According to DFT-r2SCAN, scheelite-type LuVO4 [I41/a] has a Wulff shape elongation of 1, a Wulff shape flatness of 1.2, a Wulff area ratio A_{hkl}/A_total for the dominant form of 23 %, a weighted surface energy γ̄ (Wulff shape) of 1.03 J m⁻², a ΔEf (5 nm particle) of -3.135 eV per atom and a sphericity of the Wulff shape of 0.95.

According to DFT-r2SCAN, Al₃Co₂ [#164] has a bulk modulus of 126 GPa.